DFT results

[r2SCAN] Ta4N5 (I4/m, no. 87), (001)-oriented surface (remark: on (001), with the saddle 0.69 eV below the gas): barrier to splitting gaseous H2O in r2SCAN = 0.00 eV
[r2SCAN] HfZr5Si4 (P4/m, no. 83), (001)-oriented surface (remark: on the Zr side of (001), with the saddle 0.91 eV below the gas): barrier to splitting gaseous H2O in r2SCAN = 0.00 eV
[r2SCAN] Fe3Ni12Ge (P4/mmm, no. 123), (114)-oriented surface (remark: on (114), O next to Fe, H to Fe and Ni): barrier to splitting gaseous H2O in r2SCAN = 0.35 eV, barrier to splitting adsorbed H2O in r2SCAN = 0.85 eV, transition-state energy for splitting H2O in r2SCAN = 0.352 eV
[r2SCAN] zinc-blende SnGe, (110)-oriented surface (remark: on (110), nearest to Ge and Sn): barrier to splitting gaseous H2O in r2SCAN = 0.16 eV, barrier to splitting adsorbed H2O in r2SCAN = 0.87 eV, transition-state energy for splitting H2O in r2SCAN = 0.16 eV, energy of H2O's fragments side by side in r2SCAN = -0.69 eV
[the study of a molecule's splitting in DFT (r2SCAN, on a path from the gas that only a learned potential relaxed)] HfTi5C4 (C2/m, no. 12), (101)-oriented surface (remark: on (101)): barrier to splitting gaseous H2O in r2SCAN = 0.00 eV
[r2SCAN] MgGa2SiAs4 (I-42m, no. 121), (102)-oriented surface (remark: on (102), with the saddle 0.46 eV below the gas): barrier to splitting gaseous H2O in r2SCAN = 0.00 eV
[r2SCAN] Zr4N3 (C2/m, no. 12), (31-1)-oriented surface (remark: on (31−1), with the saddle 0.53 eV below the gas): barrier to splitting gaseous H2O in r2SCAN = 0.00 eV
[r2SCAN] rhombohedral lanthanum gallate, (10-14)-oriented surface (remark: on (10−14), with the saddle 0.68 eV below the gas): barrier to splitting gaseous H2O in r2SCAN = 0.00 eV
[r2SCAN] YCu4Ge2 (P4_2/mnm, no. 136), (211)-oriented surface (remark: on (211), with the saddle 0.37 eV below the gas): barrier to splitting gaseous H2O in r2SCAN = 0.00 eV
[r2SCAN] TiMo3As4 (Pm, no. 6), (011)-oriented surface (remark: on the second side of (011), with the saddle 0.39 eV below the gas): barrier to splitting gaseous H2O in r2SCAN = 0.00 eV
[r2SCAN] Na3InBi2 (P21/c), (21-1) surface (remark: on (21−1)): barrier to splitting gaseous H2O in r2SCAN = 0.00 eV
[r2SCAN] ZrCo3Ga2 (P-3m1), (10-14) surface (remark: on (10−14), with the saddle 0.55 eV below the gas): barrier to splitting gaseous H2O in r2SCAN = 0.00 eV
[r2SCAN] LuMnSn2 (Pbam, no. 55), (001)-oriented surface (remark: on (001), with the saddle 0.86 eV below the gas): barrier to splitting gaseous H2O in r2SCAN = 0.00 eV
[r2SCAN] Zr3TiN4 (R-3m, no. 166), (01-18)-oriented surface (remark: on (01−18), with the saddle 0.55 eV below the gas): barrier to splitting gaseous H2O in r2SCAN = 0.00 eV
[r2SCAN] CsCl-type FeCo, (110)-oriented surface (remark: on (110), next to Co and Fe): barrier to splitting gaseous H2O in r2SCAN = 0.13 eV, barrier to splitting adsorbed H2O in r2SCAN = 0.58 eV, transition-state energy for splitting H2O in r2SCAN = 0.129 eV, energy of H2O's fragments side by side in r2SCAN = -1.03 eV
[r2SCAN] ZrTi7N8 (Fm-3m, no. 225), (100)-oriented surface (remark: on the TiN side of (100), with the saddle 0.38 eV below the gas): barrier to splitting gaseous H2O in r2SCAN = 0.00 eV
[r2SCAN] Zr2FeSi2 (C2/m, no. 12), (20-1)-oriented surface (remark: on (20−1), with the saddle 0.51 eV below the gas): barrier to splitting gaseous H2O in r2SCAN = 0.00 eV
[r2SCAN] La2Ir3Al5 (Ibam, no. 72), (010)-oriented surface (remark: on (010), with the saddle 0.39 eV below the gas): barrier to splitting gaseous H2O in r2SCAN = 0.00 eV
[r2SCAN] GdRuIn5 (P4/mmm), (001) surface (remark: on the GdIn side of (001), with the saddle 0.05 eV below the gas): barrier to splitting gaseous H2O in r2SCAN = 0.00 eV
[r2SCAN] D0a NbPt3, (010)-oriented surface (remark: on (010), with the saddle 0.53 eV below the gas): barrier to splitting gaseous H2O in r2SCAN = 0.00 eV
[r2SCAN] delta-NiIn (Pm-3m, no. 221), (211)-oriented surface (remark: on (211), O next to In, H to Ni): barrier to splitting gaseous H2O in r2SCAN = 0.47 eV, barrier to splitting adsorbed H2O in r2SCAN = 0.76 eV, transition-state energy for splitting H2O in r2SCAN = 0.466 eV, energy of H2O's fragments side by side in r2SCAN = -0.05 eV
[r2SCAN] AlB2-type MnB2 (P6/mmm), (0001) surface (remark: on (0001), O next to Mn, H to B and Mn): barrier to splitting gaseous H2O in r2SCAN = 0.13 eV, barrier to splitting adsorbed H2O in r2SCAN = 0.75 eV, transition-state energy for splitting H2O in r2SCAN = 0.133 eV
[r2SCAN] TaMoN (P4/nmm, no. 129), (001)-oriented surface (remark: on (001), with the saddle 0.24 eV below the gas): barrier to splitting gaseous H2O in r2SCAN = 0.00 eV
[r2SCAN] CrB-type tantalum monoboride, (111)-oriented surface (remark: on (111), with the saddle 0.64 eV below the gas): barrier to splitting gaseous H2O in r2SCAN = 0.00 eV